Simulation summary

According to r2SCAN meta-GGA, neutral Cu on the Al site (CuAl) (next to 6 Al, 4 Cu and 2 Pt) in Pt3Cu2Al3 (space group P4mm, no. 99) (supercell of 32 atoms) has an electronic DOS in a window of about ±0.4 eV centered on the Fermi energy of 0.331 states/eV per atom.
At the r2SCAN meta-GGA level, BaZnO2(100) surface (space group Pna2_1, no. 33) (15.8 Å slab) shows a computed energy band gap of 2.10 eV.
At the r2SCAN+D3(BJ) level, LaIrAl3(100) surface (space group I4mm, no. 107) (10.7 Å slab) shows a surface energy γ of 1.66 J/m2.
According to DFT (PBEsol), neutral Mo on the Li site (MoLi) in Li2MoOF5 (space group Cm, no. 8) (27-atom simulation cell, with respect to the elemental phases) has a formation energy of 5.53 eV.
According to r2SCAN meta-GGA, C-site B (BC) in Yb2CN2O2 (space group P-3m1, no. 164) (1 out of 4) (remark: doubtful) has an electronic DOS in a window of about ±0.4 eV centered on the Fermi energy of 2.641 states/eV per atom.
According to HSE12s, a freestanding sheet of Nb3SBr7 (space group P3m1, no. 156) (layer number N = 1) (remark: doubtful) has an electron affinity χ of 4.96 eV.
According to PET-OMAD-S (machine-learned potential), a neutral S vacancy in CuSn2S4 (space group Fd-3m) (28-atom cell, from the pure elements) has a formation energy of 1.09 eV.
At the DFT-LDA level, Pd3CuGa2(110) surface (space group P4/mmm, no. 123) (8.9 Å slab) shows an electron work function of 5.00 eV.
At the r2SCAN meta-GGA level, the (010) surface of Ca3Al2Ge4 (space group C2/m) (4.1 Å film) shows a mean nearest-neighbor separation of 2.688 Å, a z_max − z_min of the slab's atomic positions of 2.304 Å and a minimum distance between any two atoms of 2.551 Å.
At the r2SCAN+D3(BJ) level, a freestanding sheet of Ta2AgF12 (space group P-1, no. 2) (2 monolayers) shows a cleavage energy of 0.22 J/m2.
At the r2SCAN meta-GGA level, Al-site In (InAl) (site 1 of 2) in Co2NiCuAl4 (space group Amm2, no. 38) (1 out of 16) shows a unit cell dimension a of 4.106 Å, a unit cell dimension b of 5.665 Å, a lattice parameter c of 8.260 Å, an avg. dopant–NN distance (14 neighbors) of 2.720 Å and a volume change per atom of 1.979 %.
According to mBJ, Al5P2Sb3 (space group I-4m2, no. 119) has a computed widest DOS gap near the Fermi level EF of 1.343 eV and a computed gap between the highest occupied and lowest unoccupied levels of 1.343 eV.
According to r2SCAN+D4, a freestanding sheet of LaI3 (space group Cmcm, no. 63) (2 monolayers) has an electron affinity χ of 3.85 eV.
At the vdW-DF level, Zr2RuPtGe2 (space group Pmc2_1, no. 26) (remark: doubtful: it includes the strain energy of another functional's geometry) shows an E_f of -0.71 eV/atom.
At the r2SCAN meta-GGA level, the neutral In vacancy (VIn) in In2PbMnCl6 (space group R-3, no. 148) (supercell of 30 atoms) shows a net spin magnetization integrated over the cell of 14 μ_B and a highest spin moment of any atom of 4.434 μ_B.
At the DFT-LDA level, Cu2B2SSe3 (space group C2) shows a computed widest DOS gap near the Fermi level EF of 1.338 eV and a computed gap between the highest occupied and lowest unoccupied levels of 1.338 eV.